r2SCAN+rVV10 gives the removal of one surface atom as SiF4(g) on SiO2(0001) (α-quartz, 9.7 F per nm²) after adsorbing 4.2 HF per nm² (1.44 nm² cell) (remark: not checked against measurements; a rebuilt layer, which a real surface needn't reach; an upper bound) a removal energy (at the easiest site found, with any ligands taken from the surface) of 0.67 eV.

HSE06//r2SCAN+rVV10 predicts that the removal of one surface atom as NH3(g) on β-Si3N4(0001) with 6.0 NH2 and 6.0 NH per nm², after adsorbing 0.7 HF per nm² (1.50 nm² cell) (remark: not checked against measurements; an upper bound) has a removal energy (at the easiest site found, with any ligands taken from the surface) of 0.10 eV.